DFT results

[DFT (r2SCAN)] WIr3/AlSb(001) stack: specific interface energy γi = 0.73 J/m2
[DFT (r2SCAN)] La2Ni3/Ge(110) stack: specific interface energy γi = -1.67 J/m2
[DFT (r2SCAN)] TaIr3/6H-SiC(0001) stack: specific interface energy γi = 1.59 J/m2
[DFT (r2SCAN)] Ta3B4 on ZnTe(110): specific interface energy γi = 1.98 J/m2